Calculated properties

formula; symmetry; case; theory; remark; result
Ge2Si; P-3m1; C substitutional on Si (next to 3 Ge and 1 Si), substitution level 1/12; MS0; -; "calculated widest gap near the Fermi level 0.326 eV; calculated gap between filled and empty levels 0.326 eV"
Ni7PtAl4; Pm; -; EAM (force field); -; "shear modulus (Hill average) 31.49 GPa; Young's modulus (Hill average) 85.71 GPa; highest zone-centre vibration of the computed cell 322.6 cm⁻¹; energy of mixing from Pt2Al and Ni2Al in the Pnma structure -15.28 meV/atom; Poisson's ratio (Hill average) 0.361; longitudinal speed of sound in a polycrystal 4.339 km/s"
Pt2Zn4AlSi(11-20) slab; P-6m2; 10.4 Å thick film; DFT-PBEsol; -; work function 4.78 eV
LaScNiP2; P6_3mc; -; MACE-MPA-0 (machine-learned potential); -; lowest optical phonon at the zone centre (negative if imaginary) 73.56 cm⁻¹
RbGeVCl6(11-20) slab; P312; 9.8 Å thick film; DFT-r2SCAN; doubtful: the cell isn't fully relaxed; largest spin moment on one atom 1.819 μB
La3Ag4Sn2Ge2; C2/m; (110) surface, 19.4 Å film; DFT-HSE06; -; density of states within about 0.2 eV of the Fermi level 0.333 states/eV per atom
BaSr2Ag6; P6/mmm; -; PET-OMat-S (machine-learned potential); -; "elastic constant C44 16.39 GPa; Poisson's ratio (Hill average) 0.307; longitudinal speed of sound in a polycrystal 2.860 km/s; transverse speed of sound in a polycrystal 1.508 km/s; elastic Debye temperature 164.2 K"
TaS2; R-3m; In substitutional on Ta, 14.3% In doping; r2SCAN+D3(BJ); doubtful: the cells may differ in a second way, such as a distortion that only some of them made, so their differences needn't come from the stated change; density of states within about 0.4 eV of the Fermi level 0.319 states/eV per atom
CaZrIr2(110) slab; P4/mmm; 4.5 Å thick film; DFT-PBEsol; -; density of states within about 0.2 eV of the Fermi level 0.642 states/eV per atom
Sr3NiAu; C2/m; -; DFT-HSE06; -; density of states within about 0.2 eV of the Fermi level 0.704 states/eV per atom
NaLuSe2; R-3m; (10-10) surface, 10.4 Å film; DFT-PBEsol; -; work function 4.19 eV
MgSn2Pb2Se5; Cm; -; optB88-vdW; -; calculated band gap 0.50 eV
SrCaMgP2; Cmc2_1; -; DFT-PBEsol; -; lowest optical phonon at the zone centre (negative if imaginary) 89.40 cm⁻¹
Ca3AsP2; P-62m; neutral Ca-on-As antisite, 36 atoms per supercell; DFT-r2SCAN; -; largest shift of a host atom 0.352 Å
Mg2FeRh4Ge; P4/mmm; -; PBEsol+DMFT; -; "largest lasting moment of a d shell in the paramagnet 3.046 μB; largest instantaneous moment of a d shell 3.161 μB"
Zn3PBrI2; Pm; Ge substitutional on P, substitution level 1/4; DFT (LDA); doubtful; "net spin moment of the cell 0.304 μB; largest spin moment on one atom 0.104 μB"
Lu5SbTeO12; P1; -; SOGGA11; -; calculated band gap 2.45 eV
Y6GaTe5; C2/m; neutral Te monovacancy (site 2 of 3), 36 atoms per supercell; DFT-HSE06; -; density of states within about 0.4 eV of the Fermi level 0.398 states/eV per atom
ScFeAl2; P4/mmm; -; PET-OMat-S (machine-learned potential); doubtful: it relaxed to a cell whose proportions differ from the given one's by over 8%; volume 15.4 Å³ per atom
InGaPSb; Pmm2; (100) surface, 10.5 Å film; r2SCAN+rVV10; -; surface energy 0.55 J/m²
La3InO3; C2/m; neutral O interstitial, 28-atom cell; DFT-r2SCAN; -; largest shift of a host atom 2.203 Å
Ni2GeO4; Fd-3m; Mn substituting for Ge, 1 in 8; r2SCAN+rVV10; -; net spin moment of the cell 35 μB
Ni6Co2Cu3Al; Immm; -; EAM (force field); -; bulk modulus 145 GPa
Sc4IrCo2; R-3m; -; DFT-r2SCAN; -; "lattice constant a 4.421 Å; lattice constant c 21.52 Å"
ScRh3B4; P6_3/m; neutral Sc monovacancy, 32 atoms per supercell; PBEsol+DMFT; -; "largest lasting moment of a d shell in the paramagnet 0.050 μB; largest instantaneous moment of a d shell 1.266 μB"
BaCaTe4; P4/nbm; Sr substitutional on Ca, substitution level 1/8; DFT-HSE06; -; "calculated widest gap near the Fermi level 0.930 eV; calculated gap between filled and empty levels 0.930 eV"
Ga5AlP6; Pmm2; neutral P monovacancy (site 3 of 4), 24 atoms per supercell; DFT-HSE06; -; calculated gap between filled and empty levels 0.000 eV
WCo2Pt; I-4m2; -; DFT-r2SCAN; -; "lattice constant a 3.708 Å; lattice constant c 7.576 Å"
YCu2Si2; -; film, in (100) orientation,, approximately 8 Å thick; OFR2; -; calculated band gap 0.00 eV
WMoSi2C4; P3m1; -; r2SCAN+SOC; -; density of states within about 0.2 eV of the Fermi level 0.408 states/eV per atom
W2Si; P-31m; -; AM05; -; density of states within about 0.4 eV of the Fermi level 0.459 states/eV per atom
MgBe2Te3; Cc; (010) surface, 12.6 Å film; r2SCAN+D3(BJ); -; surface energy 0.54 J/m²